Computed values

Calculations on Zn/Mo co-doped zinc-blende GaN (6.25% Zn and 2.08% Mo, as fractions of cation sites) (stress-free, one quasi-random Ga44Zn3MoN48 cell) with r2SCAN+rVV10 yield an effective coordination number of Ga of 4.0, a mean bond length of Ga of 1.943 Å, an effective coordination number of Zn of 3.8, a mean bond length of Zn of 2.010 Å, an effective coordination number of Mo of 4.0 and a mean bond length of Mo of 1.867 Å. With rev-vdW-DF2, we obtain for Ru(Me-amd)(CO)2 adsorbed on Al-terminated RuAl(100) (Me-amd: N,N'-dimethylacetamidinate) (remark: this method missed its lab check; some starts fell apart, so it may be short-lived) a formation energy (against Ru(s), CH4(g), NH3(g), H2O(g) and H2(g)) of 5.22 eV. Calculations on an N atom (in C9H24HfN3; bonded to 2 C and Hf) of the adsorbed product of the step Hf(NEtMe)4 → Hf(NEtMe)3* + NEtMe* on pristine (-111) facet of m-HfO2 (coverage 0.76 per nm²) with r2SCAN on r2SCAN+rVV10 geometries (remark: the product may have lower forms) yield a Bader charge of N (ground state) of -1.29 e, a Bader charge of N (with the core hole, counting its charge) of -1.20 e and an adsorbate's gain of Bader electrons with the core hole (which overstates the charge transfer) of 0.23. With r2SCAN on r2SCAN+rVV10 geometries, we obtain for a C atom (bonded to 3 H and Si; one of 3 alike) of intact adsorbed SiMe3Cl on amorphous InGaZnO4 surface with OH at an areal density of 6.9 nm⁻² (coverage 0.86 per nm²) (remark: one small patch, and a learned potential made the glass; the surface is metastable, as it has a lower form; partly dissociated, with a bond stretched by over 18%; at best metastable, as a reacted form is lower) a Bader charge of C (ground state) of -0.71 e, a Bader charge of C (with the core hole, counting its charge) of -1.41 e, an adsorbate's gain of Bader electrons with the core hole (which overstates the charge transfer) of 0.09 and a range of the initial-state C 1s shifts over the like atoms (highest less lowest) of 0.19 eV. With ωB97M-V//ωB97X-D3(BJ), we obtain for the gas-phase dissociation CoCl3⁻ → CoCl2⁻ + Cl (remark: not checked against measurements) a dissociation energy at 0 K of 3.70 eV. With HSE06 ΔSCF on r2SCAN+rVV10 geometries, we obtain for a surface O atom (bonded to H and Al, and to C of the adsorbate; 1.4 Å below the adsorbate-free surface's top heavy atom) beside intact adsorbed CH2 on amorphous Al2O3 surface with OH at an areal density of 7.2 nm⁻² (coverage 0.90 per nm²) (remark: one small patch, and a learned potential made the glass; the surface is metastable, as it has a lower form; at best metastable, as a reacted form is lower; a bond of the surface opens) a core-level O 1s binding energy (from the vacuum level of the adsorbate-free surface, calibrated to one measured line) of 538.22 eV and a core-level O 1s binding-energy shift (relative to the substrate's own line) of 2.23 eV. Calculations on Ag at the Σ11 (113)[1-10] symmetric tilt grain boundary in fcc Rh (one solute atom per 0.84 nm²) with RPBE (remark: the same calculation in r2SCAN missed its lab check) yield a segregation energy from a substitutional site in bulk Rh (negative if bound) (most stable site) of -0.34 eV. Calculations on the gas-phase reaction TeCl(OEt) → TeCl + OEt with ωB97M-V//PBE0-D3(BJ) (remark: not checked against measurements; spin-orbit coupling is treated only roughly) yield a bond dissociation enthalpy at 298 K of 211.6 kJ/mol, a Gibbs energy of reaction at 298 K and 1 bar of 163 kJ/mol, a Gibbs energy of reaction at 500 K and 1 bar of 129 kJ/mol and a Gibbs energy of reaction at 700 K and 1 bar of 95 kJ/mol. With r2SCAN+rVV10//rev-vdW-DF2, we obtain for the loss of one H atom from adsorbed CH3CHCH to the Al/Rh-terminated RhAl(110) surface, leaving CH2CHCH* and H* (remark: the same calculation in rev-vdW-DF2 missed its lab check) an activation barrier from the adsorbed reactant of 1.03 eV. With PW6B95-D3(BJ)//ωB97X-D3(BJ), we obtain for the gas-phase silylation TiCpCl3 + Si2H6 → Ti(SiH3)CpCl2 + SiH3Cl (remark: not checked against measurements) an activation enthalpy at 298 K (from separated reactants, singlet path) of 168.8 kJ/mol. With HSE06-D3(BJ)//r2SCAN+rVV10, we obtain for pyridine adsorbed on a-Ta2O5 slab with 4.7 surface OH per nm² (1.27 nm² cell) (remark: not checked against measurements; one patch of a glass that a learned potential made; the slab has a lower form) a molecular adsorption energy (negative if bound) of -1.55 eV. With r2SCAN+rVV10, we obtain for polar orthorhombic (Pca21) ZrO2 with Ba on 3.12% of the cation sites and compensating vacancies on 1.56% of the O sites ((111) film at -3% biaxial strain, one quasi-random Zr31BaO63 cell) a density of 6.252 g/cm³ and an effective polar phonon frequency of 314 cm-1. With LDA on r2SCAN geometries, we obtain for slip along [001] on the (100) plane of CuPd (Pm-3m) (remark: not checked against measurements) a unstable stacking fault energy (relaxed only along the normal) of 1454 mJ/m². Calculations on IrF on Al/Ir-terminated IrAl(110) with RPBE//rev-vdW-DF2 (remark: the same calculation in rev-vdW-DF2 missed its lab check) yield a formation energy (against Ir(s), HF(g) and H2(g)) of 0.85 eV. Calculations on the bimolecular oxidative-addition reaction between Rh(CH2CHCH2)(CO)2(g) and H2O(g) producing RhH(CH2CHCH2)(OH)(CO)2(g) with ωB97X-D3(BJ) (remark: a species has a lower, rearranged form) yield a reaction entropy at 298 K and 1 bar of -153.2 J/(mol K) and a zero-point contribution to the reaction enthalpy of 4.9 kJ/mol. With PBE0-D3(BJ)//ωB97X-D3(BJ), we obtain for the gas-phase dissociative electron attachment e⁻ + InMe2(OH) → InMe(OH) + CH3⁻ (remark: not checked against measurements) a thermochemical threshold energy at 0 K of 2.60 eV. With ωB97X-D3(BJ), we obtain for gaseous As(SiH3) (name: (silyl)arsenic) a zero-point energy of 0.676 eV, a lowest harmonic wavenumber of 380 cm-1 and a highest harmonic wavenumber of 2241 cm-1. With rev-vdW-DF2//r2SCAN+rVV10, we obtain for the reaction O-Mo(NtBu)2(NMe2)* + NH3 → O-Mo(NtBu)2(NH2)* + HNMe2 (co-reactant's ligand exchange; following O-H* + Mo(NtBu)2(NMe2)2 → O-Mo(NtBu)2(NMe2)* + HNMe2; the grafted Mo is bonded to one O of the surface) on hydroxylated (101) surface of α-cristobalite SiO2, 4.9 OH nm⁻², all single silanols (1.63 nm² cell) (remark: r2SCAN+rVV10 missed its lab check on barriers; a higher saddle may lie on the way; a lower path may exist) an activation barrier (from the adsorbed state) of 1.16 eV, a transition-state energy (relative to the separated reactants) of 0.51 eV and a reverse barrier (from the adsorbed products) of 0.67 eV. With r2SCAN+rVV10, we obtain for a free-standing ZrO2 slab (parent phase: monoclinic P21/c, orientation: (010), cation layers: 8) (bare) (remark: not checked against measurements; the k-mesh can miss a band edge) an electron affinity (from the bulk band edge, mean of both faces) of 3.93 eV. With DFT-LDA, we obtain for a (001) superlattice of rock-salt MgO and CaO (3 and 1 cation planes in turn, stress-free, space group P4/mmm, pseudocubic axes a ≤ b, single domain at 0 K and fixed strain) (remark: not checked against measurements; r2SCAN+rVV10 misses the rise in permittivity seen in real (Be,Mg)O films) a mean static permittivity of 15.3, a static permittivity normal to the layers of 13.7, a static permittivity along a of 16.1, a static permittivity along b of 16.1 and a static permittivity along c of 13.7. Calculations on the gas-phase dissociative ionization e⁻ + In(CH2SiMe3)Cl2 → In(CH2SiMe3)Cl⁺ + Cl + 2 e⁻ with ωB97M-V//ωB97X-D3(BJ) (remark: not checked against measurements) yield a thermochemical threshold energy at 0 K of 10.56 eV. Calculations on CH3CHCH2 adsorbed on Co/Si-terminated CoSi(100) with detailed balance with unit sticking on optB88-vdW//rev-vdW-DF2 (remark: the same calculation in rev-vdW-DF2 missed its lab check on binding energies) yield a log10 of the desorption rate constant in s⁻¹ (200 °C) of 4.4, a log10 of the desorption rate constant in s⁻¹ (300 °C) of 6.6 and a log10 of the desorption rate constant in s⁻¹ (400 °C) of 8.1. With r2SCAN-D4//ωB97X-D3(BJ), we obtain for the C2H4⁺ + Co(C2H4) + 2e⁻ fragmentation channel of gas-phase Co(C2H4)2 under electron impact (remark: not checked against measurements; a ground state's spin is unsure) a thermochemical threshold energy at 0 K of 12.25 eV. With LDA on r2SCAN+rVV10 geometries, we obtain for the short-circuited Ru(0001)/Pca2_1-Hf0.5Zr0.5O2(111)/Ru(0001) heterostructure (6 cation planes thick, ordered alloy, hcp Ru strained to fit the film, abrupt single-domain model, polarization counted from cubic fluorite, with 1 O added for each outermost cation at its top interface, polarized away from the top interface) (remark: not checked against measurements) a shift of the top interface's electron barrier from the stoichiometric interface's of 0.71 eV. Calculations on Ta_ad on Si-terminated Ta2Si(211) (CuAl2 prototype) (ideal cut) with RPBE + transition-state theory with r2SCAN vibrations (remark: the same calculation in r2SCAN missed its lab check on pure metals' adatoms; its lowest form is Ta on Si's site plus Si adatom; another, rearranged cut of this plane is lower; this ideal face wouldn't be stable in equilibrium) yield a log10 of the defect's own diffusion coefficient in cm²/s at 300 °C (along [-111]) of -13.6, a log10 of the surface mass-transport diffusivity δD in cm³/s at 100 °C (along [-111], stoichiometric crystal) of -41.8, a log10 of the surface mass-transport diffusivity δD in cm³/s at 300 °C (along [-111], stoichiometric crystal) of -30.9 and a log10 of the surface mass-transport diffusivity δD in cm³/s at 400 °C (along [-111], stoichiometric crystal) of -27.9. With RPBE//rev-vdW-DF2, we obtain for Mo(CO)6* on H-precovered Mo(110), 4.6 H nm⁻² (1.75 nm² cell) (remark: the same calculation in rev-vdW-DF2 missed its lab check on clean surfaces) an adsorption energy (negative if bound) of -2.11 eV and a change in adsorption energy from the clean surface (positive if weaker) of -0.06 eV. Calculations on an O atom (bonded to 3 Ga; 3.50 Å from the defect) at interstitial H (charge +1; as a hydroxyl; nearest metals Zn at 2.4 Å, Ga at 2.6 Å, Ga at 2.6 Å, Zn at 2.8 Å and Zn at 2.8 Å) in non-crystalline Ga-Zn oxide of metal composition Ga:Zn = 5:1 with r2SCAN meta-GGA (remark: not checked against measurements; a learned potential made the glass; without the cell's charged background, about 0.2 eV higher per unit of positive charge; with the core hole its sign may differ) yield an initial-state O 1s binding-energy shift (relative to its element's mean in the defect-free film) of -0.39 eV and an initial-state O 1s binding-energy shift (relative to the same atom without the defect) of 0.04 eV. Calculations on the reaction NMe3 → C3H8N* + H* (by C-H scission; NMe3 = trimethylamine) on clean W(110) surface (1.13 nm² cell, gas at 10 Pa) with transition-state theory on rev-vdW-DF2//r2SCAN+rVV10 (remark: this method missed its lab check on sticking probabilities) yield a log10 of the net rate per site in s⁻¹, ignoring competing reactions (150 °C) of 4.5, a log10 of the net rate per site in s⁻¹, ignoring competing reactions (250 °C) of 4.5, a log10 of the net rate per site in s⁻¹, ignoring competing reactions (350 °C) of 4.4 and a log10 of the net rate per site in s⁻¹, ignoring competing reactions (450 °C) of 4.3. Calculations on the reaction CH3C(O)O* + O* → CH2C(O)O* + OH* on Co(0001) with RPBE//rev-vdW-DF2 yield an activation barrier from the separately adsorbed reactants of 1.68 eV. With r2SCAN+rVV10, we obtain for the reaction Hf(MeCp)2Me(OMe) → C14H19HfO* + H* (by C-H scission; Hf(MeCp)2Me(OMe) = methoxo(methyl)bis(methylcyclopentadienyl)hafnium) at a full inhibitor layer of butanethiol (bound by BuSH → C4H9S* + ½ H2; 5.7 per nm²) on clean Ru(0001) surface (1.57 nm² cell) (remark: not checked against measurements; a surface atom is drawn up, over an unknown barrier; from a constrained structure, not a true saddle; the inhibitors move aside, over an unknown barrier) a transition-state energy (relative to the separated reactants) of 6.11 eV, an activation barrier (from the adsorbed state) of 6.70 eV and a shift of the transition-state energy by the inhibitor (inhibited less uninhibited surface, each at its best site) of 8.43 eV. Calculations on the reaction CO2* → CO* + O* on Ni/Si-terminated NiSi(111) with optB88-vdW//rev-vdW-DF2 (remark: the same calculation in rev-vdW-DF2 missed its lab check) yield an activation barrier from the adsorbed reactant of 0.53 eV and an energy of the transition state relative to the gas-phase reactant of -0.41 eV. Calculations on the gas-phase reaction SiF3(NHEt) → SiF3 + NHEt with ωB97M-V//PBE0-D3(BJ) (remark: not checked against measurements) yield a bond dissociation enthalpy at 298 K of 473.6 kJ/mol, a Gibbs energy of reaction at 298 K and 1 bar of 423 kJ/mol, a Gibbs energy of reaction at 500 K and 1 bar of 386 kJ/mol and a Gibbs energy of reaction at 700 K and 1 bar of 350 kJ/mol.